Calculated properties

compound & case & theory & remark & result \\
\hline
bare (010) surface of NiSi (space group Pnma, b < a and b < c) & surface Ni atom (bonded to 4 Si, and to C and Zn of the adsorbate; 0.3 Å above the adsorbate-free surface's top heavy atom) beside intact adsorbed ZnMe2, coverage 0.89 per nm² & RPBE ΔSCF on r2SCAN+rVV10 geometries & its lab check passed, but had no case like this; the thin slab distorts; the surface is metastable, as it has a lower form; its calibration, in a metal, may not carry over; at best metastable, as a reacted form is lower & core-level Ni 2p3/2 binding energy (from the Fermi level, calibrated to one measured line) 852.84 eV \\
gaseous bis(1-dimethylamino-2-propoxo)nickel (Ni(dmap)2) & Ni atom (bonded to 2 O and 2 N), isolated molecule & HSE06 ΔSCF on r2SCAN+rVV10 geometries & its lab check passed, but lacked some of these elements; its calibration, in a metal, may not carry over; functionals disagree widely; less sure for a transition metal in a compound & core-level Ni 2p3/2 binding energy (from the vacuum level, calibrated to one measured line) 860.19 eV \\
NiAl(110) (clean surface) & surface Ni atom (bonded to 6 Al and 4 Ni, and to Cl of the adsorbate; 0.2 Å below the adsorbate-free surface's top heavy atom; one of 2 alike) beside reacted GeCl4 (split into Cl3Ge (on Al and Ni) and Cl (on Al and Ni)), coverage 1.08 per nm² & RPBE ΔSCF on r2SCAN+rVV10 geometries & its lab check passed, but had no case like this; other products may be lower & core-level Ni 2p3/2 binding energy (from the Fermi level, calibrated to one measured line) 852.45 eV; core-level Ni 2p3/2 binding-energy shift (relative to the substrate's own line) -0.42 eV \\
adsorbate-free Ni(100) & surface Ni atom (bonded to 12 Ni; 1.7 Å below the surface's top heavy atom; one of 16 alike) & PBEsol ΔSCF on r2SCAN+rVV10 geometries & its calibration, in a metal, may not carry over; about the mean of a spin-split line & core-level Ni 2p3/2 binding energy (from the Fermi level, calibrated to one measured line) 852.14 eV \\